First-principles data

Al(CH3)3/Rh(111) adsorption system / detailed balance with unit sticking on r2SCAN+rVV10//rev-vdW-DF2 (remark: the same calculation in rev-vdW-DF2 missed its lab check on binding energies; the slab's lower magnetic state isn't used) / log₁₀ of the desorption rate coefficient in s⁻¹ at 200 °C: -9.7 / log₁₀ of the desorption rate coefficient in s⁻¹ at 300 °C: -4.9 / log₁₀ of the desorption rate coefficient in s⁻¹ at 400 °C: -1.6
CH3CH(OH)CH2NCH2 adsorbed on Ni-terminated δ-Ni2Si(100) (axes b < a < c) / detailed balance with unit sticking on optB88-vdW//rev-vdW-DF2 (remark: the same calculation in rev-vdW-DF2 missed its lab check on binding energies) / log₁₀ of the desorption rate coefficient in s⁻¹ at 200 °C: -1.5 / log₁₀ of the desorption rate coefficient in s⁻¹ at 300 °C: 1.9 / log₁₀ of the desorption rate coefficient in s⁻¹ at 400 °C: 4.2
adsorbed CH3Cl on the Si-terminated (011) surface of MnP-type RhSi (axis convention b < a < c) / detailed balance with unit sticking on rev-vdW-DF2 (remark: this method missed its lab check on binding energies) / log₁₀ of the desorption rate coefficient in s⁻¹ at 200 °C: 10.6 / log₁₀ of the desorption rate coefficient in s⁻¹ at 300 °C: 11.2 / log₁₀ of the desorption rate coefficient in s⁻¹ at 400 °C: 11.6
SiH2I2 adsorbed on the Si-terminated TiSi(210) surface (b < c < a) / detailed balance with unit sticking on r2SCAN+rVV10//rev-vdW-DF2 (remark: the same calculation in rev-vdW-DF2 missed its lab check on binding energies; some starts fell apart, so it may be short-lived) / log₁₀ of the desorption rate coefficient in s⁻¹ at 200 °C: -4.1 / log₁₀ of the desorption rate coefficient in s⁻¹ at 300 °C: -0.5 / log₁₀ of the desorption rate coefficient in s⁻¹ at 400 °C: 2.1
SiI3OC(CH3)(CHC(CH3)(O)) on the Co/Si-terminated CoSi2(110) surface / detailed balance with unit sticking on r2SCAN+rVV10//rev-vdW-DF2 (remark: the same calculation in rev-vdW-DF2 missed its lab check on binding energies; a lower, chelated state may have been missed) / log₁₀ of the desorption rate coefficient in s⁻¹ at 200 °C: -6.6 / log₁₀ of the desorption rate coefficient in s⁻¹ at 300 °C: -1.9 / log₁₀ of the desorption rate coefficient in s⁻¹ at 400 °C: 1.4
Mo(N(CH3)2)4 adsorbed on Si-terminated hexagonal MoSi2(10-11) / detailed balance with unit sticking on rev-vdW-DF2 (remark: this method missed its lab check on binding energies) / log₁₀ of the desorption rate coefficient in s⁻¹ at 200 °C: -1.8 / log₁₀ of the desorption rate coefficient in s⁻¹ at 300 °C: 2.5 / log₁₀ of the desorption rate coefficient in s⁻¹ at 400 °C: 5.6
SiCl4 adsorbed on W(110) / detailed balance with unit sticking on rev-vdW-DF2 (remark: this method missed its lab check on binding energies) / log₁₀ of the desorption rate coefficient in s⁻¹ at 200 °C: 10.1 / log₁₀ of the desorption rate coefficient in s⁻¹ at 300 °C: 11.0 / log₁₀ of the desorption rate coefficient in s⁻¹ at 400 °C: 11.6
TiCl3 adsorbed on Si/Ti-terminated C54-TiSi2(131) (axes a < b < c) / detailed balance with unit sticking on RPBE//rev-vdW-DF2 (remark: the same calculation in rev-vdW-DF2 missed its lab check on binding energies) / log₁₀ of the desorption rate coefficient in s⁻¹ at 200 °C: -14.9 / log₁₀ of the desorption rate coefficient in s⁻¹ at 300 °C: -9.2 / log₁₀ of the desorption rate coefficient in s⁻¹ at 400 °C: -5.3
Al(C2H5)I2 adsorbed on the Al/Sc termination of Al3Sc(111) / detailed balance with unit sticking on optB88-vdW//rev-vdW-DF2 (remark: the same calculation in rev-vdW-DF2 missed its lab check on binding energies; some starts fell apart, so it may be short-lived) / log₁₀ of the desorption rate coefficient in s⁻¹ at 200 °C: -6.9 / log₁₀ of the desorption rate coefficient in s⁻¹ at 300 °C: -2.6 / log₁₀ of the desorption rate coefficient in s⁻¹ at 400 °C: 0.3
MeCpH adsorbed on Ir(111), MeCpH: 1-methylcyclopentadiene / detailed balance with unit sticking on optB88-vdW//rev-vdW-DF2 (remark: the same calculation in rev-vdW-DF2 missed its lab check on binding energies) / log₁₀ of the desorption rate coefficient in s⁻¹ at 200 °C: -5.7 / log₁₀ of the desorption rate coefficient in s⁻¹ at 300 °C: -1.4 / log₁₀ of the desorption rate coefficient in s⁻¹ at 400 °C: 1.6
CH3Cl adsorbate on NiSi2(111), Si-terminated / detailed balance with unit sticking on optB88-vdW//rev-vdW-DF2 (remark: the same calculation in rev-vdW-DF2 missed its lab check on binding energies) / log₁₀ of the desorption rate coefficient in s⁻¹ at 200 °C: 11.5 / log₁₀ of the desorption rate coefficient in s⁻¹ at 300 °C: 11.9 / log₁₀ of the desorption rate coefficient in s⁻¹ at 400 °C: 12.1
Al(CH2CHCH2)Cl2 adsorbed on the Al/Ir termination of IrAl(110) / detailed balance with unit sticking on r2SCAN+rVV10//rev-vdW-DF2 (remark: the same calculation in rev-vdW-DF2 missed its lab check on binding energies) / log₁₀ of the desorption rate coefficient in s⁻¹ at 200 °C: -14.9 / log₁₀ of the desorption rate coefficient in s⁻¹ at 300 °C: -9.0 / log₁₀ of the desorption rate coefficient in s⁻¹ at 400 °C: -4.8
CH3I adsorbed on Al/Co-terminated CoAl(110) / detailed balance with unit sticking on optB88-vdW//rev-vdW-DF2 (remark: the same calculation in rev-vdW-DF2 missed its lab check on binding energies) / log₁₀ of the desorption rate coefficient in s⁻¹ at 200 °C: 5.8 / log₁₀ of the desorption rate coefficient in s⁻¹ at 300 °C: 7.4 / log₁₀ of the desorption rate coefficient in s⁻¹ at 400 °C: 8.5
MoF5/Mo(110) adsorption system / detailed balance with unit sticking on rev-vdW-DF2 (remark: this method missed its lab check on binding energies; some starts fell apart, so it may be short-lived) / log₁₀ of the desorption rate coefficient in s⁻¹ at 200 °C: -23.3 / log₁₀ of the desorption rate coefficient in s⁻¹ at 300 °C: -16.0 / log₁₀ of the desorption rate coefficient in s⁻¹ at 400 °C: -11.0
Al(CH3)2Br on Al-terminated gamma-TiAl(110) / detailed balance with unit sticking on rev-vdW-DF2 (remark: this method missed its lab check on binding energies) / log₁₀ of the desorption rate coefficient in s⁻¹ at 200 °C: 4.2 / log₁₀ of the desorption rate coefficient in s⁻¹ at 300 °C: 6.6 / log₁₀ of the desorption rate coefficient in s⁻¹ at 400 °C: 8.2
Hacac adsorbed on Ru/Si-terminated CsCl-type RuSi(110), Hacac: acetylacetone (enol) / detailed balance with unit sticking on r2SCAN+rVV10//rev-vdW-DF2 (remark: the same calculation in rev-vdW-DF2 missed its lab check on binding energies) / log₁₀ of the desorption rate coefficient in s⁻¹ at 200 °C: 10.2 / log₁₀ of the desorption rate coefficient in s⁻¹ at 300 °C: 11.8 / log₁₀ of the desorption rate coefficient in s⁻¹ at 400 °C: 12.8
Ni(iPr-amd)2 adsorbed on Al/Ni-terminated NiAl(110), iPr-amd: N,N'-diisopropylacetamidinate / detailed balance with unit sticking on rev-vdW-DF2 (remark: this method missed its lab check on binding energies) / log₁₀ of the desorption rate coefficient in s⁻¹ at 200 °C: -0.2 / log₁₀ of the desorption rate coefficient in s⁻¹ at 300 °C: 3.6 / log₁₀ of the desorption rate coefficient in s⁻¹ at 400 °C: 6.2
SiHCl3 on the Si-terminated IrSi(011) surface (axes b < a < c) / detailed balance with unit sticking on optB88-vdW//rev-vdW-DF2 (remark: the same calculation in rev-vdW-DF2 missed its lab check on binding energies) / log₁₀ of the desorption rate coefficient in s⁻¹ at 200 °C: 10.5 / log₁₀ of the desorption rate coefficient in s⁻¹ at 300 °C: 11.4 / log₁₀ of the desorption rate coefficient in s⁻¹ at 400 °C: 12.0
adsorbed AlH2(hfac) on ruthenium (0001), hfac: hexafluoroacetylacetonate / detailed balance with unit sticking on r2SCAN+rVV10//rev-vdW-DF2 (remark: the same calculation in rev-vdW-DF2 missed its lab check on binding energies; some starts fell apart, so it may be short-lived) / log₁₀ of the desorption rate coefficient in s⁻¹ at 200 °C: -29.1 / log₁₀ of the desorption rate coefficient in s⁻¹ at 300 °C: -20.7 / log₁₀ of the desorption rate coefficient in s⁻¹ at 400 °C: -14.8
CH3CHO/Cu(111) adsorption system / detailed balance with unit sticking on optB88-vdW//rev-vdW-DF2 (remark: the same calculation in rev-vdW-DF2 missed its lab check on binding energies) / log₁₀ of the desorption rate coefficient in s⁻¹ at 200 °C: 12.0 / log₁₀ of the desorption rate coefficient in s⁻¹ at 300 °C: 12.5 / log₁₀ of the desorption rate coefficient in s⁻¹ at 400 °C: 12.9
TaCl4 adsorbate on Al3Ta(110), Al-terminated / detailed balance with unit sticking on optB88-vdW//rev-vdW-DF2 (remark: the same calculation in rev-vdW-DF2 missed its lab check on binding energies; the program warned about an electronic state) / log₁₀ of the desorption rate coefficient in s⁻¹ at 200 °C: -16.2 / log₁₀ of the desorption rate coefficient in s⁻¹ at 300 °C: -10.2 / log₁₀ of the desorption rate coefficient in s⁻¹ at 400 °C: -6.1
CH4 adsorbate on Mo5Si3(110), Si-terminated / detailed balance with unit sticking on rev-vdW-DF2 (remark: this method missed its lab check on binding energies) / log₁₀ of the desorption rate coefficient in s⁻¹ at 200 °C: 11.1 / log₁₀ of the desorption rate coefficient in s⁻¹ at 300 °C: 11.2 / log₁₀ of the desorption rate coefficient in s⁻¹ at 400 °C: 11.2
CH3NH2 adsorbed on Si-terminated Mo3Si(110) / detailed balance with unit sticking on r2SCAN+rVV10//rev-vdW-DF2 (remark: the same calculation in rev-vdW-DF2 missed its lab check on binding energies) / log₁₀ of the desorption rate coefficient in s⁻¹ at 200 °C: 3.5 / log₁₀ of the desorption rate coefficient in s⁻¹ at 300 °C: 5.8 / log₁₀ of the desorption rate coefficient in s⁻¹ at 400 °C: 7.4
CH2NH adsorbed on Si-terminated ZrSi2(021) (axes c < a < b) / detailed balance with unit sticking on r2SCAN+rVV10//rev-vdW-DF2 (remark: the same calculation in rev-vdW-DF2 missed its lab check on binding energies) / log₁₀ of the desorption rate coefficient in s⁻¹ at 200 °C: -4.1 / log₁₀ of the desorption rate coefficient in s⁻¹ at 300 °C: -0.3 / log₁₀ of the desorption rate coefficient in s⁻¹ at 400 °C: 2.4
Al(iPr-amd)Cl2 adsorbed on Al-terminated θ-CuAl2(001), iPr-amd: N,N'-diisopropylacetamidinate / detailed balance with unit sticking on r2SCAN+rVV10//rev-vdW-DF2 (remark: the same calculation in rev-vdW-DF2 missed its lab check on binding energies) / log₁₀ of the desorption rate coefficient in s⁻¹ at 200 °C: 6.4 / log₁₀ of the desorption rate coefficient in s⁻¹ at 300 °C: 9.1 / log₁₀ of the desorption rate coefficient in s⁻¹ at 400 °C: 11.0
SiCl3I adsorbed on the Si-terminated HfSi(210) surface (b < c < a) / detailed balance with unit sticking on RPBE//rev-vdW-DF2 (remark: the same calculation in rev-vdW-DF2 missed its lab check on binding energies; an adsorbate has partly split) / log₁₀ of the desorption rate coefficient in s⁻¹ at 200 °C: 9.1 / log₁₀ of the desorption rate coefficient in s⁻¹ at 300 °C: 10.3 / log₁₀ of the desorption rate coefficient in s⁻¹ at 400 °C: 11.2
adsorbed SiCl3F on Si-terminated tetragonal WSi2(112) / detailed balance with unit sticking on optB88-vdW//rev-vdW-DF2 (remark: the same calculation in rev-vdW-DF2 missed its lab check on binding energies) / log₁₀ of the desorption rate coefficient in s⁻¹ at 200 °C: 11.4 / log₁₀ of the desorption rate coefficient in s⁻¹ at 300 °C: 12.1 / log₁₀ of the desorption rate coefficient in s⁻¹ at 400 °C: 12.6
Ni(dmap)2 adsorbed on Ni/Si-terminated NiSi(111), dmap: 1-dimethylamino-2-propoxide / detailed balance with unit sticking on rev-vdW-DF2 (remark: this method missed its lab check on binding energies; some starts fell apart, so it may be short-lived) / log₁₀ of the desorption rate coefficient in s⁻¹ at 200 °C: -8.2 / log₁₀ of the desorption rate coefficient in s⁻¹ at 300 °C: -3.6 / log₁₀ of the desorption rate coefficient in s⁻¹ at 400 °C: -0.4
Hacac on Co(0001), Hacac: acetylacetone (enol) / detailed balance with unit sticking on r2SCAN+rVV10//rev-vdW-DF2 (remark: the same calculation in rev-vdW-DF2 missed its lab check on binding energies) / log₁₀ of the desorption rate coefficient in s⁻¹ at 200 °C: 5.2 / log₁₀ of the desorption rate coefficient in s⁻¹ at 300 °C: 7.6 / log₁₀ of the desorption rate coefficient in s⁻¹ at 400 °C: 9.3
H2O/Ni(111) adsorption system / detailed balance with unit sticking on rev-vdW-DF2 (remark: this method missed its lab check on binding energies) / log₁₀ of the desorption rate coefficient in s⁻¹ at 200 °C: 10.6 / log₁₀ of the desorption rate coefficient in s⁻¹ at 300 °C: 11.2 / log₁₀ of the desorption rate coefficient in s⁻¹ at 400 °C: 11.6
PH3 adsorbed on the Al/Rh termination of RhAl(110) / detailed balance with unit sticking on rev-vdW-DF2 (remark: this method missed its lab check on binding energies) / log₁₀ of the desorption rate coefficient in s⁻¹ at 200 °C: -0.3 / log₁₀ of the desorption rate coefficient in s⁻¹ at 300 °C: 2.4 / log₁₀ of the desorption rate coefficient in s⁻¹ at 400 °C: 4.3
AlHI2 adsorbate on RuAl(100), Al-terminated / detailed balance with unit sticking on optB88-vdW//rev-vdW-DF2 (remark: the same calculation in rev-vdW-DF2 missed its lab check on binding energies) / log₁₀ of the desorption rate coefficient in s⁻¹ at 200 °C: -11.1 / log₁₀ of the desorption rate coefficient in s⁻¹ at 300 °C: -6.1 / log₁₀ of the desorption rate coefficient in s⁻¹ at 400 °C: -2.6